Computed values

formula & symmetry & theory & remark & average DOS within approximately ±0.4 eV of the Fermi level [states/eV per atom] \\
\hline
SnSiGe4C2 & Pm & r2SCAN & doubtful & 0.256 \\